DFT results

1. CsMnSb2 (I4/mmm): r²SCAN+rVV10 density ρ 5.23 g/cm3, decomposition energy (negative if stable) 54 meV atom⁻¹, cohesive energy per atom 2.83 eV/atom, Fermi-level density of states 0.40 per eV per atom
2. Eu2Si2O7 (C2/m): r²SCAN density ρ 5.23 g/cm3, cohesive energy per atom 6.20 eV/atom [experiment: Eu2Si2O7 (type E (orthorhombic)): density = 5.22 g/cm³ (powder, 293 K, pycnometer)]
3. InPF6 (R-3m, no. 166): r²SCAN density ρ 3.65 g/cm3, decomposition energy (negative if stable) 34 meV atom⁻¹, cohesive energy per atom 4.01 eV/atom
4. FeAsTe (P21/c, no. 14): r²SCAN density ρ 7.94 g/cm3, decomposition energy (negative if stable) 112 meV atom⁻¹, cohesive energy per atom 3.27 eV/atom [experiment: density = 7.98 g/cm³ (arsenopyrite type, 298 K, X-ray density)]
5. ZnAlHfN3 (R3m, no. 160): r²SCAN density ρ 7.52 g/cm3, decomposition energy (negative if stable) 13 meV atom⁻¹, cohesive energy per atom 5.61 eV/atom
6. EuAl2H8 (I-4): r²SCAN density ρ 2.55 g/cm3, decomposition energy (negative if stable) 53 meV atom⁻¹, cohesive energy per atom 2.78 eV/atom
7. body-centered cubic Sn: r²SCAN density ρ 7.35 g/cm3, decomposition energy (negative if stable) 246 meV atom⁻¹, cohesive energy per atom 3.01 eV/atom, Fermi-level density of states 0.55 per eV per atom [experiment: Sn (I41/amd): cohesive energy = 301.2 kJ/mol (enthalpy of atomisation); Sn (white tin, I41/amd): density = 7.3 g/cm³ (293 K)]
8. Sr2MnMoO6 (I4/mmm, no. 139): r²SCAN density ρ 5.61 g/cm3, decomposition energy (negative if stable) 15 meV atom⁻¹, cohesive energy per atom 5.61 eV/atom, Fermi-level density of states 0.22 per eV per atom [experiment: Sr2MnMoO6 ((NH4)3FeF6 type, Fm-3m): density = 5.516 g/cm³ (X-ray density)]
9. K2COS2·2H2O (P1): r²SCAN density ρ 1.79 g/cm3, decomposition energy (negative if stable) 56 meV atom⁻¹, cohesive energy per atom 3.82 eV/atom
10. Ti6Ru9Sn4 (I-4, no. 82): r²SCAN density ρ 9.29 g/cm3, decomposition energy (negative if stable) 34 meV atom⁻¹, cohesive energy per atom 5.79 eV/atom, Fermi-level density of states 0.45 per eV per atom
11. MnTcO3 (R-3, no. 148): r²SCAN+U density ρ 5.98 g/cm3, decomposition energy (negative if stable) 50 meV atom⁻¹
12. Bi4PtBr4 (C2/m, no. 12): r²SCAN+D4 density ρ 8.11 g/cm3, decomposition energy (negative if stable) 72 meV atom⁻¹, Fermi-level density of states 0.10 per eV per atom